HSE06 ΔSCF on r2SCAN+rVV10 geometries gives a surface Ti atom (bonded to 5 O, and to Cl of the adsorbate; 0.7 Å below the adsorbate-free surface's top heavy atom) beside intact adsorbed AlMe2Cl on pristine (101) facet of anatase TiO2 (coverage 0.86 per nm²) (remark: its lab check passed, but had no case like this; its calibration, in a metal, may not carry over; less sure, as electrons probably drifted into a level that the hole pulls down; less sure for a transition metal in a compound) a Ti 2p3/2 core ionization energy (relative to the vacuum level of the surface with no adsorbate, calibrated using one experimental peak) of 463.67 eV.
RPBE ΔSCF on r2SCAN+rVV10 geometries predicts that a Ti atom (in Cl3Ti; bonded to 3 Cl, and to 3 Ag of the surface) of the adsorbed product of the step TiCl4 → TiCl3* + Cl* on clean Ag(111) (coverage 0.87 per nm²) (remark: its lab check passed, but had no case like this; its calibration, in a metal, may not carry over; the product may have lower forms; less sure for a transition metal in a compound) has a Ti 2p3/2 core-level binding energy (CLBE, Fermi-level reference, aligned to one measured peak) of 455.21 eV.
LAK ΔSCF on r2SCAN geometries gives a Ti atom (bonded to 5 N at 2.08 to 2.17 Å and 1 O at 2.09 Å; bonded to the added O; 4.4 Å into the electrode from the electrode's other outer plane) at interstitial O (2.4 Å into the electrode from the electrode's outer plane) in a stack of monoclinic HfO2(010) between TiN(001) electrodes with 7.5 more O per nm² (remark: atoms' shifts narrowly missed their lab check; one small model of the interface; includes a wider rearrangement of the stack) a Ti 2p3/2 XPS peak position in binding energy (EF = 0, calibrated to one measured peak) of 455.00 eV and an EB(Ti 2p) − mean EB(Ti 2p, defect-free electrode interior) of -0.02 eV.
PBEsol ΔSCF on r2SCAN+rVV10 geometries gives a Ti atom (in C6H18N3Ti; bonded to 3 N, and to O of the surface) of the adsorbed product of the step O-H* + Ti(NMe2)4 → O-Ti(NMe2)3* + HNMe2 on bixbyite-phase Y2O3(111) after hydroxylation, with 3.1 OH/nm² in bridging positions (coverage 0.52 per nm²) (remark: its lab check passed, but had no case like this; its calibration, in a metal, may not carry over; the product may have lower forms; less sure, as electrons probably drifted into a level that the hole pulls down; less sure for a transition metal in a compound) a Ti 2p3/2 core ionization energy (relative to the vacuum level of the surface with no adsorbate, calibrated using one experimental peak) of 459.97 eV.
RPBE ΔSCF on r2SCAN+rVV10 geometries gives a surface Ti atom (bonded to 5 N, and to Cl of the adsorbate; 0.1 Å above the adsorbate-free surface's top heavy atom; one of 2 alike) beside reacted SOCl2 (split into OS (on Ti) and 2 × Cl (on Ti)) on pristine TiN(100) (coverage 0.86 per nm²) (remark: its lab check passed, but had no case like this; its calibration, in a metal, may not carry over; other products may be lower) a Ti 2p3/2 core-level binding energy (CLBE, Fermi-level reference, aligned to one measured peak) of 455.26 eV.
LAK ΔSCF on r2SCAN geometries gives a Ti atom (bonded to 5 N at 2.04 to 2.14 Å; 2.2 Å from the defect's centre; 2.3 Å into the electrode from the electrode's outer plane that the polarization points towards) at an N vacancy (3.5 Å into the electrode from the electrode's outer plane that the polarization points towards) in a stack of orthorhombic Hf0.5Zr0.5O2 slab between the (111) surfaces of two TiN electrodes, with a further 5.6 O atoms per square nanometre (remark: atoms' shifts narrowly missed their lab check; one small model of the interface; the oxide has a head-to-head domain wall) a Ti 2p3/2 XPS peak position in binding energy (EF = 0, calibrated to one measured peak) of 454.76 eV and an EB(Ti 2p) − mean EB(Ti 2p, defect-free electrode interior) of -0.26 eV.
r2SCAN ΔSCF on r2SCAN+rVV10 geometries gives a Ti atom (in Cl3Ti; bonded to 3 Cl, and to As of the surface) of the adsorbed product of the step TiCl4 → TiCl3* + Cl* on pristine GaAs(110) (coverage 0.74 per nm²) (remark: its lab check passed, but had no case like this; its calibration, in a metal, may not carry over; the product may have lower forms; less sure, as electrons probably drifted into a level that the hole pulls down; less sure for a transition metal in a compound) a Ti 2p3/2 core ionization energy (relative to the vacuum level of the surface with no adsorbate, calibrated using one experimental peak) of 461.42 eV.
r2SCAN ΔSCF on r2SCAN+rVV10 geometries predicts that a Ti atom (in C6H18N3Ti; bonded to 3 N, and to Si of the surface) of the adsorbed product of the step Si-H* + Ti(NMe2)4 → Si-Ti(NMe2)3* + HNMe2 on hydrogen-passivated Si0.5Ge0.5(100)-2×1 surface (one H on each dimer atom) (coverage 0.82 per nm²) (remark: its lab check passed, but had no case like this; one random arrangement of the alloy; its calibration, in a metal, may not carry over; the product may have lower forms; less sure for a transition metal in a compound) has a Ti 2p3/2 core ionization energy (relative to the vacuum level of the surface with no adsorbate, calibrated using one experimental peak) of 460.21 eV.
RPBE ΔSCF on r2SCAN+rVV10 geometries predicts that a surface Ti atom (bonded to 8 Si, and to C and Ru of the adsorbate; level with the adsorbate-free surface's top heavy atom; one of 2 alike) beside intact adsorbed RuCp2 on bare C54-phase TiSi2(001) (coverage 0.64 per nm²) (remark: its lab check passed, but had no case like this; the thin slab distorts; the surface is metastable, as it has a lower form; partly dissociated, with a bond stretched by over 18%; its calibration, in a metal, may not carry over; a bond of the surface opens) has a Ti 2p3/2 core-level binding energy (CLBE, Fermi-level reference, aligned to one measured peak) of 453.99 eV.
LAK ΔSCF on r2SCAN geometries gives a Ti atom (bonded to 1 C at 2.15 Å, 2 O at 2.22 to 2.28 Å and 2 Al at 2.93 to 3.14 Å; bonded to the added O; in the electrode's outer plane) at interstitial O (1.2 Å outside the electrode's outer plane) in a stack of Ti3AlC(001)/a-HfO2/Ti3AlC(001) stack (remark: atoms' shifts narrowly missed their lab check; one small model of the interface; includes a wider rearrangement of the stack; the stack's own moments are left out) a Ti 2p3/2 XPS peak position in binding energy (EF = 0, calibrated to one measured peak) of 454.51 eV and an EB(Ti 2p) − mean EB(Ti 2p, defect-free electrode interior) of 0.34 eV.
r2SCAN ΔSCF on r2SCAN+rVV10 geometries gives a surface Ti atom (bonded to H and 9 Ti, and to 2 O of the adsorbate; 0.1 Å above the adsorbate-free surface's top heavy atom) beside reacted hexafluoroacetylacetone (enol) (split into C5HF4O2 (on Ti), 2 × F (on Ti) and H (on Ti)) on clean Ti(0001) (coverage 0.84 per nm²) (remark: its lab check passed, but had no case like this; other products may be lower) a Ti 2p3/2 core-level binding energy (CLBE, Fermi-level reference, aligned to one measured peak) of 454.06 eV, a binding energy offset of the titanium 2p3/2 photoemission peak from the substrate's own peak of 0.33 eV, an initial-state contribution to the substrate-referenced titanium 2p3/2 binding-energy shift of 0.48 eV and a relaxation contribution to the Ti 2p3/2 chemical shift with respect to the substrate peak of -0.15 eV.
PBEsol ΔSCF on r2SCAN+rVV10 geometries predicts that a Ti atom (in Cl3Ti; bonded to 3 Cl, and to 2 Ge of the surface) of the adsorbed product of the step TiCl4 → TiCl3* + Cl* on bare Ge(100), with buckled dimers (p(2×2)) (coverage 0.78 per nm²) (remark: its lab check passed, but had no case like this; its calibration, in a metal, may not carry over; the product may have lower forms; less sure, as electrons probably drifted into a level that the hole pulls down; less sure for a transition metal in a compound) has a Ti 2p3/2 core ionization energy (relative to the vacuum level of the surface with no adsorbate, calibrated using one experimental peak) of 460.31 eV.